Simulation summary

Na2CuTaSe4 (Fddd), (012) surface
functional: DFT (r2SCAN)
remark: perhaps lowered by a distortion
surface energy: 0.12 J/m²

Ti<sub>2</sub>TcSi<sub>6</sub> (C222, no. 21), (001) surface plane
functional: DFT (r2SCAN)
surface energy: 1.93 J/m²

Li<sub>2</sub>Mg<sub>2</sub>Ag<sub>5</sub> (P-1, no. 2), (10-1) surface plane
functional: DFT (r2SCAN)
surface energy: 0.87 J/m²

Fe2Co5Ga (Pbam), (031) surface
functional: DFT (r2SCAN)
surface energy: 2.26 J/m²

Zn<sub>2</sub>AuGaO<sub>4</sub> (I-42m, no. 121), (102) surface plane
functional: DFT (r2SCAN)
remark: perhaps lowered by a distortion
surface energy: 0.71 J/m²

La<sub>2</sub>MgO<sub>4</sub> (Cmce, no. 64), (010) surface plane
functional: DFT (r2SCAN)
surface energy: 1.12 J/m²

YRhO<sub>3</sub> (Pnma, no. 62), (102) surface plane
functional: DFT-PBEsol
surface energy: 1.83 J/m²

Bi2ZnSr (I4/mmm, tetragonal), (101) slab
functional: DFT-PBEsol
surface energy: 0.50 J/m²

CaPdF4 (I4/mcm), (100) surface
functional: DFT (r2SCAN)
surface energy: 0.48 J/m²

La4Ga6O15 (Ima2), (121) surface
functional: DFT (r2SCAN)
surface energy: 1.20 J/m²

Pb5Bi3 (I4/mcm), (112) surface
functional: r²SCAN+rVV10
remark: perhaps lowered by a distortion
surface energy: 0.47 J/m²

CaScTi(PO<sub>4</sub>)<sub>3</sub> (R3c, no. 161), (11-20) surface plane
functional: r²SCAN+U
surface energy: 1.26 J/m²

SrPrScO<sub>4</sub> (P2<sub>1</sub>2<sub>1</sub>2<sub>1</sub>, no. 19), (001) surface plane
functional: DFT (r2SCAN)
surface energy: 1.00 J/m²

HfZr5Si4 (P4/m), (111) surface
functional: DFT (r2SCAN)
surface energy: 2.10 J/m²

LaCuSb<sub>2</sub> (P4/nmm, no. 129), (112) surface plane
functional: r²SCAN+rVV10
surface energy: 1.00 J/m²

orthorhombic perovskite yttrium scandate, (100) surface plane
functional: DFT (r2SCAN)
surface energy: 1.50 J/m²